crystal	symmetry	system	method	remark	result
tetragonal Ir2TlAs2	I4/mmm	-	r²SCAN	-	bulk modulus 68 GPa
hexagonal ZrReSi	P-62m	-	r²SCAN	-	bulk modulus 221 GPa
triclinic Bi5Ti2Ta15Nb2O54	P1	-	r²SCANh	-	formation energy -2.8 eV per atom
ZrCuSiAs-type LaZnAsO(102) surface	-	-	r²SCAN	-	ionization potential 3.7 eV
Mg12CdZn2TcTe16	I-42m	-	r²SCAN+rVV10	the magnetic order is undecided	largest atomic moment 3.53 μB; magnetisation 0.06 T; lead of parallel spins over the best other order -1 meV per magnetic atom
MnHf3Se7	P-3	-	r²SCAN+rVV10	-	formation energy -1.4 eV per atom
rhombohedral Ti24Sb24O	R3	no spin	r²SCAN	-	density 6.40 g/cm³; cohesive energy 4.20 eV/atom; states at Fermi level 0.802 per eV per atom
triclinic Mg2Tc(BF4)6	P-1	-	r²SCAN+rVV10	-	volume 11 Å³ per atom